Computed values

HSE06 ΔSCF on r2SCAN+rVV10 geometries gives a C atom (in CHO2; bonded to H and 2 O) of reacted HCOOH (split into CHO2 (on Hf) and H (on O)) on hydroxylated monoclinic HfO2(001), with 7.6 bridging OH per nm² (coverage 0.95 per nm²) (remark: its lab check passed, but had no case like this; other products may be lower; less sure, as electrons probably drifted into a level that the hole pulls down) a C 1s core-level binding energy (CLBE, from the surface's pre-adsorption vacuum level, aligned to one measured peak) of 293.93 eV.